Q: What does DFT-HSE06 give for near-interfacial V_O in an amorphous Al$_2$O$_3$/In$_3$GaZn$_2$O$_8$ bilayer, both layers amorphous (2.4 Å into the amorphous In3GaZn2O8 from interface 2, total charge 0, reaction: the O vacancy + H2 → 2 H on its cations) (remark: one path at one site in one model; not checked against measurements)?
A: The forward energy barrier is 1.52 eV, the reverse activation energy is 1.09 eV and the ΔE$_{rxn}$ is 0.44 eV.

Q: What does r2SCAN+rVV10 give for beryllium-doped tetragonal ZrO$_2$ (space group P42/nmc) with Be on 3.12% of its cation sites and compensating vacancies on 1.56% of its O sites (epitaxially strained to the (001) plane of the polar phase at -2% biaxial strain, in its own lowest-energy orientation, single Zr$_{31}$BeO$_{63}$ SQS) (remark: not checked against measurements)?
A: The short lattice constant of the pseudocubic cell is 4.976 Å, the median of the three pseudocubic lattice parameters is 5.112 Å and the longest edge of the pseudocubic cell is 5.164 Å.

Task: estimate the HSE06 on r2SCAN+rVV10 geometries result for a free-standing (110) slab of polar orthorhombic (Pca21) HfO$_2$ with 8 cation layers (biaxially strained by +1.5%, bare surfaces, polar axis [001]) (remark: not checked against measurements; the k-mesh can miss a band edge).
Answer: VBM depth below the mean vacuum level of the two faces 6.68 eV, EA (average of both surfaces) 1.48 eV and calculated band gap (counting any surface states) 5.2 eV

Task: estimate the B2GP-PLYP-D3(BJ)//ωB97X-D3(BJ) result for the gas-phase dissociative ionization e⁻ + MeCH=NH → HCNH⁺ + CH3 + 2 e⁻ (parent molecule: ethanimine) (remark: this method's mean absolute error is over its lab check's limit).
Answer: thermochemical reaction threshold ΔE(0 K) 10.74 eV

Q: What does r2SCAN+rVV10 give for trifluoroacetylacetone (enol) adsorbed on bare Si(100), with buckled dimers (p(2×2)) (molecular adsorbate, areal density 0.85 nm⁻²) (remark: this method missed its lab check)?
A: The adsorption energy, negative when adsorption is favourable is -2.96 eV.

Task: estimate the rev-vdW-DF2//r2SCAN+rVV10 result for the reaction O(surface) + F2(g) → 2 F(surface) + 1/2 O2(g) on initially clean amorphous InGaZnO$_4$ with 1.7 O atoms per nm² each replaced by 2 F (1.16 nm^2 surface supercell) (remark: not checked against measurements; one patch of a glass that a learned potential made).
Answer: average reaction energy from zero to this coverage -4.75 eV

Task: estimate the r2SCAN with HSE06 band edges result for Ni at the Al position in Al$_3$YN$_4$ (Cm) (atomically ordered alloy, substitution at the 2a Wyckoff site, 4 neighbouring N atoms, average site–N distance 1.96 Å) (remark: such peaks were too low in GaN; this method missed its lab check on levels).
Answer: emission peak energy for radiative electron capture in charge state 0 1.46 eV

Q: What does RPBE//r2SCAN+rVV10 give for the reaction Sn (adatom) + Al (top layer) → Sn (top layer) + Al (adatom) (an adatom's exchange into the top layer) on clean AlAs(110) (1.36 nm² cell) (remark: not checked against measurements; a structure isn't fully relaxed)?
A: The E$_a$ is 1.39 eV and the reverse activation energy is 0.76 eV.

Q: What does r2SCAN+rVV10 give for an inhibitor layer of isopropanol (bound by iPrOH → C3H7O* + H*, opening a bond of the surface) on amorphous Si3N4 with 4.3 NH2 and 4.3 NH per nm² (1.16 nm² cell) (remark: this method missed its lab check on layers' densities and losses; one patch of a glass that a learned potential made; sensitive to the site; the slab has a lower form; this layer may not form)?
A: The stepwise reaction energy per added molecule for a coverage increase from 0 to 0.9 molecules/nm² is -1.88 eV.

Q: What does r2SCAN+rVV10 give for one CO molecule in amorphous Si$_{36}$N$_{22}$C$_{28}$H$_{54}$ (SiCN:H, [H] = 39 at.%) (at the bottleneck of one simulation cell, centered 1.87 Å from the nearest atom of the unperturbed glass, shortest guest–host contact C···H 2.17 Å) (remark: not checked against measurements; the glass is a bond-switching model; for the intact gas, which may also react with the glass; the gas only turns or shifts at the saddle)?
A: The gas permeation barrier, taken as the maximum insertion energy along the easiest path through the glass with respect to the free gas is 0.37 eV, the overall diffusion barrier along the optimal minimum-energy path (MEP) through the glass, referenced to the lowest-energy site is 0.56 eV and the permeation-barrier zero-point correction ΔE$_{ZPE}$ is 0.04 eV.

Task: estimate the transition-state theory with Eckart tunneling on ωB97M-V//ωB97X-D3(BJ) result for the gas-phase reaction Si(CH3)3(OCH3) + HOSiH2OSiH2OH → Si(CH3)3(OSiH2OSiH2OH) + CH3OH (path: proton relay through the neighboring OH; second reactant: a molecular model of a pair of neighbouring silanols; surface modeled: silica) (remark: not checked against measurements; the direct proton transfer may be lower).
Answer: log₁₀ reaction probability per collision (100 °C, high-pressure limit) -24.3, log₁₀ reaction probability per collision (200 °C, high-pressure limit) -21.0, log₁₀ reaction probability per collision (300 °C, high-pressure limit) -18.8 and log₁₀ reaction probability per collision (400 °C, high-pressure limit) -17.3

Q: What does PBE0-D3(BJ)//ωB97X-D3(BJ) give for gaseous InFI (name: fluoroiodoindium) (remark: not checked against measurements; probably a little low, as the bonds to iodine come out too short)?
A: The vertical electron affinity is 2.57 eV and the E(neutral) − E(anion) at the anion's equilibrium geometry is 3.36 eV.

Q: What does LDA on r2SCAN+rVV10 geometries give for Be_Al at the 180° (10$\bar{1}$0) domain wall in wurtzite AlN (zigzag IDB* wall, defect charge q = -1, A$_{wall}$ = 93 Å² per defect, flat-wall switching path) (remark: not checked against measurements; uncorrected for its images' field, which can attract the wall)?
A: The ΔE‡ of the domain-wall step through the defect, easier direction is 2.660 eV, the barrier to the wall stepping through the defect in the less favorable direction is 2.838 eV, the overall DW propagation barrier across the defect site (easier direction) is 3.123 eV and the overall migration barrier of the domain wall past the defect in the harder direction is 3.124 eV.

Task: estimate the r2SCAN+rVV10 result for wurtzite AlN with 16.7% Y on the cation sublattice ((0001) thin film, in-plane biaxial strain 0%, one Al$_{40}$Y$_8$N$_{48}$ quasirandom supercell, homogeneous ferroelectric switching along the path through the planar h-BN-like configuration).
Answer: spontaneous polarization P$_s$ (half the switched charge along c) 120.2 μC cm⁻², mean displacement of the anion sublattice relative to the cation sublattice 1.149 Å and Z* of an anion averaged over its travel -2.98 e

Task: estimate the r2SCAN+rVV10//rev-vdW-DF2 result for the decomposition of MoO$_2$Cl$_2$* to MoOCl$_2$* + O* over silicon-terminated tetragonal MoSi$_2$(112) with preadsorbed chlorine (4.8 atoms/nm²) (cell cross-section 1.24 nm^2) (remark: the same calculation in rev-vdW-DF2 missed its lab check on clean surfaces' barriers; the saddle has no imaginary mode on a rigid slab; the surface itself rearranges; the layer rearranges into a higher form than its reference, and a lower one may exist).
Answer: apparent activation energy relative to the gas-phase reactant -2.25 eV and transition-state destabilization relative to the clean surface, both energies referenced to the gas (positive = less stable) 0.82 eV

Task: estimate the harmonic transition-state theory on rev-vdW-DF2 result for the reaction Mo((CH3)3CN)2(N(CH3)2)(NH2)* → Mo((CH3)3CN)2(NH2)* + N(CH3)2* on Mo/N-terminated β-Mo2N(001) (remark: this method missed its lab check on barriers; the program warned about an electronic state).
Answer: log10 of the forward rate coefficient in s⁻¹ at 200 °C 1.0, log10 of the forward rate coefficient in s⁻¹ at 300 °C 3.2, log10 of the forward rate coefficient in s⁻¹ at 400 °C 4.8 and log10 of the reverse reaction rate per site in s⁻¹ at unit coverages and 300 °C 7.8

Task: estimate the DFT-r2SCAN result for an O atom (bonded to 1 Ga and 3 Zn; 3.97 Å from the defect) at interstitial H (charge -1; as a hydroxyl; nearest metals Zn at 2.4 Å, Zn at 2.5 Å, Zn at 2.6 Å, Zn at 2.8 Å and Ga at 2.8 Å) in a-Ga-Zn-O (cation ratio Ga:Zn = 2:1) (remark: such values missed their lab check; a learned potential made the glass; metals trap two of the electrons, and in HSE06 such forms are almost never as stable as charge +1; includes a lasting rearrangement of the glass).
Answer: C_Q(¹⁷O) 1.74 MHz and η (EFG) 0.76

Q: What does DFT-r2SCAN give for a Zn atom (bonded to 4 O; 3.44 Å from the defect) at an O vacancy (charge 0; the missing O was bonded to 2 In and 1 Zn; nearest metals In at 1.7 Å, Zn at 1.7 Å, In at 1.8 Å, Zn at 3.4 Å and Zn at 3.5 Å) in a-In-Zn-O (cation ratio In:Zn = 1:1) (remark: such values missed their lab check; a learned potential made the glass)?
A: The zinc-67 quadrupolar coupling C_Q is 20.7 MHz and the η (EFG) is 0.89.

Q: What does DFT-r2SCAN give for lithium tantalate (LiTaO$_3$) (R3c) (LiNbO$_3$-type, uniaxial tension along [0001], other stress components relaxed)?
A: The smallest Christoffel matrix eigenvalue ρv² over all directions at 10% tensile strain is 30.6 GPa and the smallest Christoffel matrix eigenvalue ρv² over all directions at 12.5% tensile strain is 9.0 GPa.

Q: What does rev-vdW-DF2 give for SiH$_3$I on the mixed cobalt/silicon-terminated CoSi (100) surface (remark: this method missed its lab check on binding energies; some starts fell apart, so it may be short-lived)?
A: The harmonic ΔG$_{ads}$ at 200 °C, 10 Pa is -0.77 eV, the harmonic ΔG$_{ads}$ at 300 °C, 10 Pa is -0.51 eV and the harmonic ΔG$_{ads}$ at 400 °C, 10 Pa is -0.26 eV.

Q: What does BEEF-vdW on rev-vdW-DF2 geometries give for an ordered monolayer of the phosphonic acid C7H9O3P (R-PO(OH)2 → RPO3H* + H*, R = benzyl, H* on a surface anion) on bare wurtzite ZnO(10-10) (2-molecule cell, 2.39 molecules/nm²) (remark: this kind of calculation missed its lab check; such changes were mostly too negative; protons moved, so the layer isn't quite the equation's product)?
A: The coating-induced vacuum level shift without band bending is -0.50 eV.

Task: estimate the ωB97M-V//ωB97X-D3(BJ) result for gaseous WOS2 (name: oxodisulfidotungsten).
Answer: contribution of sulfur 3p atomic orbitals to the molecular orbital that loses an electron on vertical ionization 94 % and root-mean-square radius of the orbital emptied on vertical ionisation 2.1 Å

Task: estimate the DD-PBE0 on r2SCAN geometries result for an extra Ga atom in phosphosilicate glass with one P to eight Si (charge +1, mean over cells) (remark: not checked against measurements; the glass is a bond-switching model).
Answer: E$_m$ (10 Å, from lowest-energy site) 1.11 eV

Task: estimate the RPBE//rev-vdW-DF2 result for decomposition of surface-bound Ir(cyclo-CCHCHCHCH)(CH$_2$CHCHCH$_2$) to adsorbed Ir(CH$_2$CHCHCH$_2$) and adsorbed cyclo-CCHCHCHCH on iridium (211) (remark: this method puts whole depositions too far uphill).
Answer: energy of reaction with all species adsorbed separately 0.37 eV